PET-OMAD-S (machine-learned potential) gives Cr3Si-type Ta3Si a formation energy from the elements of -0.32 eV atom⁻¹. When Ta3Si (P42/n) is measured, the formation enthalpy is -154 kJ/mol (298 K).
LDA gives niccolite (nickel monoarsenide) an electronic DOS in a window of about ±0.2 eV centered on the Fermi energy of 0.546 states/eV per atom.